Compound; Space group; Case; Functional; Remark; Result
RhCu3; I4/mmm; (100) surface, 7.3 Å film; vdW-DF3-opt1; doubtful: it includes the strain energy of another functional's geometry; γ_surf 2.1 J/m2
HfAu2; I4/mmm; V_Au^0 center, 27-atom cell, Hf-rich growth conditions; MACE-MPA-0 (machine-learned potential); -; formation enthalpy 0.8 eV
GaAlBAs3; Pm; -; PET-OMat-S (machine-learned potential); -; "vt (polycrystal) 3.359 km s⁻¹; elastic Debye temperature θD 407.4 K"
CoNi4; I4/m; (001) facet, 6.9 Å thick; r2SCAN+rVV10; -; γ_surf 2.9 J/m2
HfTaSnSe6; P3m1; -; LDA; -; DOS near EF (about ±0.4 eV) 0.269 states/eV per atom
Ga3AlN2P2; P3m1; Se_N center (next to 1 Al and 3 Ga), 1 out of 8; LDA; doubtful: it includes the strain energy of another functional's geometry; substitution energy E_sub 0.8 eV
gadolinium diboride; -; (11-20) film, roughly 8 Å in thickness, outermost Gd sites occupied by Y; PBEsol; -; "mean NN distance 2.035 Å; thickness t measured between outermost atomic centres 6.751 Å; shortest interatomic distance between a substituted site and the remainder of the film 2.748 Å"
ScAgGa; P-6m2; Pd_Ag center, 25% Pd doping; SOGGA; -; DOS near EF (about ±0.4 eV) 0.626 states/eV per atom